Computed values

Q: What does HISS give for near-interfacial V_O in an amorphous ZrO2/SiO2 bilayer, both layers amorphous (5.6 Å into the amorphous ZrO2 from interface 1, total charge +1, reaction: H in the O vacancy → the vacancy + H on a nearby anion) (remark: one path at one site in one model; not checked against measurements)?
A: The forward energy barrier is 2.89 eV.

Task: estimate the HISS result for the point defect Fe_i in beta-silicon nitride (space group #176) (net spin 3 μB at charge -1 and 2 μB at charge -2, in a metastable form at charge -1) (remark: this method missed its lab check).
Answer: charge-state transition level (−/2−) referenced to the VBM 5.25 eV and charge-state transition level (−/2−) under the CBM 1.37 eV

Q: What does r2SCAN give for CaCu5-type SrCu5 (remark: not checked against measurements)?
A: The squared Drude plasma frequency (ħω_p)² along a is 23.8 eV² and the ħ²ω_p² (Drude, E ∥ c) is 56.8 eV².

Task: estimate the r2SCAN+rVV10 on rescaled rev-vdW-DF2 geometries result for C in place of one Ti atom 4.6 Å below the Si/Ti-terminated C54-TiSi2(131) surface (axes a < b < c, C relaxes off the site) (remark: the same calculation in rev-vdW-DF2 missed its lab check on pure metals).
Answer: ΔE_sub for C replacing Ti, with μ(C) = E(CH4, gas) − 2 E(H2, gas) and μ(Ti) = E(solid Ti) per atom 6.65 eV

Task: estimate the r2SCAN ΔSCF result for a random atom in amorphous InGaZnO4 (defect-free) (remark: not checked against measurements; a learned potential made the glass).
Answer: O 1s core-level shift (CLS) averaged over 64 sites and referenced to the mean O binding energy in the defect-free film 0.02 eV, O 1s core-level shift (CLS) from the mean O 1s BE of the defect-free film, minimum across 64 sites -0.95 eV, O 1s binding energy minus its mean over O atoms in the defect-free film, highest of 64 sites 1.08 eV, intersite spread in the chemical shift of the O 1s photoelectron binding energy (1σ, 64 sites) 0.45 eV, O 1s XPS binding energy shift from the oxygen average of the defect-free film, mean of the 5 sites coordinated to 2 Ga and 1 Zn 0.38 eV and O 1s ⟨ΔE_b⟩ over the 6 sites with bonds to 2 In, 1 Ga and 1 Zn (zero at the mean O binding energy of the film without defects) -0.03 eV

Task: estimate the optB88-vdW//rev-vdW-DF2 result for the process Ti(NH)F(a) → Ti(HF)N(a) at the N/Ti-terminated TiN(100) surface (remark: the same calculation in rev-vdW-DF2 missed its lab check; probably too high; no saddle, and the path may rise further; a reactant or product has no intact minimum).
Answer: energy of the highest point on the proposed path relative to the adsorbed reactant 2.84 eV

Task: estimate the BEEF-vdW + harmonic transition-state theory on rescaled rev-vdW-DF2 geometries and vibrations result for penetration of atomic oxygen into the silicon-terminated (112) surface of tetragonal-phase WSi2 (1.2 O atoms/nm², from its most stable site on the surface to that up to 2.15 Å deep) (remark: not checked against measurements).
Answer: log₁₀ rate constant (s⁻¹) at 200 °C -17.4, log₁₀ rate constant (s⁻¹) at 300 °C -12.1 and log₁₀ rate constant (s⁻¹) at 400 °C -8.4

Task: estimate the B3LYP-D4/C-PCM result for the second intermediate in the aqueous cleavage of the Si-N bond of Si(NH2)F2-N(SiH3)2 (a cluster model of silicon nitride) by H3PO4 (3 further explicit waters, etchant at 1 mol/L, associative path; at this point: adduct).
Answer: d(Si–N) for the bond to the leaving group 1.723 Å, length of the new Si-O bond 1.680 Å and new bond–leaving group bond angle 123 deg

Task: estimate the optB88-vdW//rev-vdW-DF2 result for the surface reaction cyclo[CH(O)CHCHCHCH](ads) → Cp(ads) + O(ads) on Ru(0001) (remark: not checked against measurements).
Answer: reaction energy for separately adsorbed reactants and products -1.48 eV

Q: What does r2SCAN give for zinc blende GaN with As on 8.33% of the anion sites (stress-free, Ga48N44As4 cell) (remark: not checked against measurements)?
A: The a is 4.591 Å.

Q: What does ωB97X-D3(BJ) give for gaseous WF5(OtBu)⁺ (doublet, cation of: (tert-butoxo)pentafluorotungsten) (remark: the ion is at best metastable)?
A: The zero-point energy is 3.697 eV.

Q: What does RPBE//rev-vdW-DF2 give for Rh(211) with adsorbed CHCH(C)O (remark: the same calculation in rev-vdW-DF2 missed its lab check)?
A: The ΔE_f (vs. CH4(g), H2O(g), H2(g)) is 5.36 eV.

Q: What does PBEsol give for carbon (C) (space group #227) (under a constant hydrostatic pressure of 8 GPa, in shear on (111) along [11-2], other stresses relaxed, stress and strain counted from the hydrostatic state)?
A: The true shear stress at a shear strain of 21% is 80.9 GPa, the true shear stress at a shear strain of 24.5% is 87.1 GPa, the true shear stress at a shear strain of 28% is 91.6 GPa, the true shear stress at a shear strain of 31.5% is 94.7 GPa and the true shear stress at a shear strain of 35% is 91.5 GPa.

Q: What does PBEsol ΔSCF on r2SCAN+rVV10 geometries give for a C atom (in C2H5; bonded to 3 H and C) of reacted GaEt3 (split into C4H10Ga (on O) and C2H5 (on Si)) on dehydrated a-SiO2 (strained, exposed Si sites, 1.4 free OH nm⁻²) (coverage 0.69 per nm²) (remark: its lab check passed, but had no case like this; one small patch, and a learned potential made the glass; the surface is metastable, as it has a lower form; other products may be lower)?
A: The binding energy E_b of the carbon 1s level with respect to the vacuum level of the surface without adsorbates (calibrated to one measured line) is 290.87 eV.

Task: estimate the HSE06 on r2SCAN geometries result for an O atom (neighbours Zn at 1.99 Å (which has 3 O), In at 2.08 Å (5 O), In at 2.11 Å (5 O), Zn at 2.42 Å (4 O); 2.39 Å from the defect) at an O vacancy (charge 0; the missing O was bonded to 1 In and 3 Zn; nearest metals Zn at 1.5 Å, Zn at 1.7 Å, Zn at 1.7 Å, Zn at 2.7 Å and In at 3.0 Å) in In-Zn-O in the amorphous phase (In:Zn at. ratio 1:1) (remark: such values missed their lab check; a learned potential made the glass; it may ionize in a larger cell; includes a lasting rearrangement of the glass).
Answer: ¹⁷O quadrupolar coupling constant C_Q 3.44 MHz and quadrupolar asymmetry 0.36

Task: estimate the r2SCAN+rVV10 result for a free-standing (110) film of 8 cation layers cut from polar orthorhombic (Pca21) HfO2 (polar axis c, with 4 H2O taken up on each face per 36 Å² cell) (remark: not checked against measurements).
Answer: polar displacement at the film center normalized to the bulk value (along the bulk polar direction) 96 %, in-plane polar displacement of cations relative to anions at the film centre (magnitude) 0.275 Å and magnitude of the cation off-centring relative to the anions, perpendicular to the surface, at the centre of the film 0.000 Å

Task: estimate the PBEsol ΔSCF on r2SCAN+rVV10 geometries result for a C atom (in C6H5S; bonded to H and 2 C, and to Mo of the surface; C-C 1.43 to 1.44 Å, C-surface Mo 2.55 Å; one of 2 alike) of reacted PhSH (split into C6H5S (on Mo) and H (on Mo)) on pristine Mo(110) (coverage 0.89 per nm²) (remark: not checked against measurements; other products may be lower).
Answer: core-level C 1s binding-energy shift (relative to C bonded to H and 2 C in gaseous PhSH, 1.39 and 1.40 Å from its heavy neighbours, after adding the adsorbate-free surface's work function) -0.87 eV

Q: What does LAK on r2SCAN geometries give for an O atom (bonded to 3 In; to 3 In and 1 Ga without the defect; 3.97 Å from the defect) at interstitial H (charge -1; as H on metal; nearest metals In at 1.9 Å, Ga at 2.4 Å, In at 2.6 Å, Ga at 2.9 Å and In at 3.0 Å) in amorphous In-Ga oxide (In:Ga = 2:1) (remark: such values missed their lab check; a learned potential made the glass; usually not the lowest form at this charge)?
A: The ¹⁷O quadrupolar coupling constant C_Q is 1.65 MHz.

Q: What does rev-vdW-DF2//r2SCAN+rVV10 give for the reaction Ga* + F* + H(Me2amd)(g) → Ga(Me2amd)* + HF(g) (Me2amd = N,N'-dimethylacetamidinate) at a top Ga atom (originally bonded to 3 F and 2 O) on fluorinated β-Ga2O3(010), θ(F) = 11.6 nm⁻² (1.37 nm² cell) (remark: not checked against measurements; the surface is metastable, as it has a lower form)?
A: The ligand-uptake reaction energy is -1.26 eV.

Q: What does r2SCAN ΔSCF on HSE06 geometries give for an added F atom (bonded to 1 Si at 1.59 Å; 1.1 Å into the amorphous SiO2 from the interface) at a Si dangling bond (backed by three C) with added F (charge 0; 0.3 Å into the amorphous SiO2 from the interface) in a stack of 4H-SiC(1-100) with an overlayer of SiO2 (remark: atoms' shifts narrowly missed their lab check; one small model of the interface)?
A: The F 1s BE (vs. 4H-SiC VBM, calibrated to one measured line) is 684.62 eV.

Q: What does LDA give for wurtzite AlN with O on 6.25% of the anion sites and compensating vacancies on 2.08% of the cation sites (stress-free, Al47N45O3 cell, single domain) (remark: the same calculation in r2SCAN+rVV10 missed its lab check)?
A: The d33 is 6.3 pm/V, the d31 is -2.7 pm/V, the d15 is -3.3 pm/V and the effective thin-film piezoelectric constant d33,f, clamped in plane, along c is 4.57 pm/V.

Q: What does B2GP-PLYP-D3(BJ)//ωB97X-D3(BJ) give for gaseous Sn(SiH3)3 (name: tris(silyl)tin) (remark: not checked against measurements)?
A: The ionization energy without geometry relaxation is 7.40 eV, the adiabatic IP is 6.73 eV, the vertical EA is 1.71 eV, the adiabatic electron affinity (AEA) is 2.54 eV and the vertical electron detachment energy of the anion is 3.32 eV.

Task: estimate the r2SCAN result for an O atom (bonded to 4 In; 3.14 Å from the defect) at interstitial H (charge -1; as a hydroxyl; nearest metals Zn at 2.4 Å, In at 2.6 Å, In at 2.7 Å, In at 2.7 Å and In at 2.8 Å) in amorphous InGaZnO_x (In/Ga/Zn molar ratio 5/1/3) (remark: such values missed their lab check; a learned potential made the glass; it may ionize in a larger cell; metals trap two of the electrons, and in HSE06 such forms are almost never as stable as charge +1; the sign means little, as η is near 1).
Answer: ¹⁷O quadrupolar coupling constant C_Q 2.65 MHz and quadrupolar asymmetry 0.97

Task: estimate the rev-vdW-DF2 result for Hf_Rh in RhSi(011) (structure type MnP, Si termination, depth 3.3 Å) (axes b < a < c) (remark: this method missed its lab check on pure metals).
Answer: reaction energy ΔE for host + Hf(s) → Hf-substituted host + Rh(s) 1.09 eV

Task: estimate the HSE06 on r2SCAN geometries result for a Zn atom (bonded to 4 O; 3.91 Å from the defect) at an O vacancy (charge +2; the missing O was bonded to 3 In and 1 Zn; nearest metals In at 2.2 Å, In at 2.6 Å, Zn at 2.7 Å, In at 2.7 Å and In at 3.3 Å) in amorphous InGaZnO_x (In/Ga/Zn molar ratio 2/1/1) (remark: such values missed their lab check; a learned potential made the glass; includes a lasting rearrangement of the glass).
Answer: ⁶⁷Zn quadrupolar coupling constant C_Q 25.2 MHz

Task: estimate the B3LYP-D4/C-PCM result for the third intermediate in the aqueous cleavage of the Si-O bond of Si(OSiH3)F2-OSiH3 (a cluster model of SiO2) by HF2⁻ (3 further explicit waters, etchant at 1 mol/L, associative path; at this point: adduct).
Answer: d(Si–O) for the bond to the leaving group 1.925 Å

Task: estimate the r2SCAN+rVV10//rev-vdW-DF2 result for RuI3 adspecies on the Al termination of RuAl(100) (remark: the same calculation in rev-vdW-DF2 missed its lab check on binding energies; some starts fell apart, so it may be short-lived).
Answer: adsorption Gibbs free energy ΔG_ads(T, p) at T = 200 °C and p = 10 Pa, harmonic approximation -3.80 eV, adsorption Gibbs free energy ΔG_ads(T, p) at T = 300 °C and p = 10 Pa, harmonic approximation -3.50 eV and adsorption Gibbs free energy ΔG_ads(T, p) at T = 400 °C and p = 10 Pa, harmonic approximation -3.21 eV

Q: What does rev-vdW-DF2//r2SCAN+rVV10 give for the etch step (*Si)3SiBr + H2O(g) → (*Si)2SiBr(OH) + *SiH (H2O breaking the Si-Si back bond) on slab of Si(111) whose top-layer atoms are each capped with one Br (1.15 nm² cell) (remark: not checked against measurements)?
A: The energy of adsorption before reaction (negative = favourable) is -0.08 eV and the energy of the product state with respect to the non-interacting reactants is 0.75 eV.

Task: estimate the ωB97X-D3(BJ) result for gaseous SF5Cl (name: chloropentafluorosulfur).
Answer: S–F distance (center to ligand) 1.579 Å, interatomic distance d(S-Cl) 2.050 Å, narrowest Cl–S–F angle 91 deg, largest chlorine–sulfur–fluorine bond angle 180 deg, smallest ∠(F–S–F) 89 deg and widest angle at sulfur between two S–F bonds 179 deg

Q: What does HSE06 (partly with r2SCAN force constants) + T-matrix and Boltzmann transport give for the point defect Ga_C in zinc-blende silicon carbide (charge -1, no free-carrier scattering, 1e20 defects/cm³) (remark: the same calculation in r2SCAN missed its lab check on dopants that give free carriers; the defect's scattering is probably a little low; may not be converged in the phonon mesh)?
A: The κ_lat(200 K) is 298 W/m·K, the κ_lat(400 K) is 169 W/m·K and the κ_lat(600 K) is 122 W/m·K.

Task: estimate the HSE06 result for hydrogen interstitial near the interface between monoclinic HfO2(001) and amorphous SiO2 (5.6 Å into the monoclinic HfO2 from interface 2, bonded to 1 O at charge +1, bonded to 3 Hf at charge -1, Fermi level at the VBM of monoclinic HfO2, against H2 molecules) (remark: one site in one model; its depth differs with its charge; not checked against measurements).
Answer: defect formation energy in charge state -1 5.23 eV

Q: What does HSE06 give for O-deficient site (V_O) with added N close to the a-Al2O3/a-InGaZnO4 interface (6.4 Å into the amorphous InGaZnO4 from interface 1) (remark: one site in one model; not checked against measurements)?
A: The E_bind of N (isolated-atom reference, positive = stable against loss of the atom), same charge 0 with and without the atom is 3.08 eV.